Formula  Space group  Case  Functional  Bader charge of the P atom in charge state +3 [e]  Bader charge of the P atom in charge state +2 [e]  Bader charge of the P atom in charge state +1 [e]  Bader charge of the P atom in charge state 0 [e]  Bader charge of the P atom in charge state -1 [e]  Bader charge of the P atom in charge state -2 [e]
Si2CN4  Aea2, No. 41  P interstitial  DFT-r2SCAN  1.90  1.31  1.47  1.08  1.37  0.85